formula, case, method, remark, ⁶⁷Zn quadrupole coupling constant (C_Q) [MHz], EFG asymmetry parameter η
InGaZnO4 in the amorphous state, "Zn atom (with a share of the trapped electrons; neighbours O at 1.99, 2.02, 2.04 and 2.19 Å; nearest metal In at 2.73 Å; 2.15 Å from the defect) at an O vacancy (charge 0; the missing O was bonded to 2 In, 1 Ga and 1 Zn; nearest metals In at 2.1 Å, Zn at 2.2 Å, In at 2.3 Å, Ga at 2.4 Å and Zn at 3.3 Å)", LAK on r²SCAN geometries, such values missed their lab check; a learned potential made the glass, 9.5, 0.19